Calculated properties

optB88-vdW predicts that the (10-10) surface plane of Ca3PdIn3Ge2 [P-62m] (6.3 Å film) has an electronic density of states near the Fermi level (within about 0.2 eV) of 0.935 states/eV per atom.
DFT-r2SCAN gives TiGeO4 [Cm] a lattice parameter along the a axis of 11.85 Å, a cell length b of 3.660 Å and a unit-cell edge length c of 6.552 Å.
DFT-PBEsol predicts that an As_Sb center in Sc4Ge2Sb [I-42d] (1 in 4) has an electronic density of states near the Fermi level (within about 0.4 eV) of 0.727 states/eV per atom.
DFT-HSE06 gives a Mo_Sb center in KB2SbO6 [R-3] (1 in 4) a computed largest eigenvalue gap in the neighborhood of the Fermi level of 2.145 eV, a computed HOMO-LUMO gap of 2.145 eV, a total spin moment ms of the cell of 1 μB and a maximum spin magnetic moment on a single atom of 0.629 μB.